Calculated properties

O25 Ta9 V1 (space group I-4, no. 82) by HSE06 hybrid DFT → calculated E_g (direct) 4.18 eV, calculated electronic band gap E_g with SOC included 4.06 eV, calculated SOC-corrected minimum direct gap 4.17 eV
Cd1 I1 O6 Rh1 (space group P-31c, no. 163) by r2SCAN meta-GGA → non-SOC r2SCAN band gap 1.17 eV
Ga2SeS2 (space group Imm2) by r2SCAN meta-GGA → atomic volume 23.0 Å3/atom
Cr1 H6 Na1 Sr1 (space group F-43m, no. 216) by r2SCAN meta-GGA → zz component of the Na electric-field-gradient tensor in its principal axis system 0.00 ×10²¹ V/m², zz component of the Sr electric-field-gradient tensor in its principal axis system 0.02 ×10²¹ V/m², asymmetry parameter η of the Sr EFG tensor 0.00, magnitude of e²qQ/h at the Sr site 0.147 MHz, highest Sr NQR frequency 0.024 MHz, zz component of the Cr electric-field-gradient tensor in its principal axis system 0.009 ×10²¹ V/m²